{"compound": "free-standing Hf0.5Zr0.5O2 slab (parent phase: monoclinic P21/c, orientation: (001), cation layers: 6)", "system": "Hf and Zr in alternate planes, 2×1 cell, bare, doped with 1 Ge for Hf per 53 Å² cell, dopants in the outermost cation layer at the face with the lower vacuum level before doping", "method": "one-shot HSE06 on r2SCAN+rVV10 orbitals and geometries", "remark": "not checked against measurements; includes a lasting rearrangement of the host", "solution energy (taking up rutile GeO2 and giving off monoclinic HfO2) [eV per Ge]": -0.593}
{"compound": "6-cation-layer rutile (P42/mnm) SnO2(110) slab in vacuum", "system": "2×1 cell with bare faces: 1 Ge substituted for Sn, 43 Å² cell, dopant layer = outermost cation layer", "method": "r2SCAN+rVV10", "remark": "not checked against measurements", "solution energy (taking up rutile GeO2 and giving off rutile SnO2) [eV per Ge]": 0.416, "change on doping in the vacuum-level step (face near the dopants minus far face) [eV]": 0.22}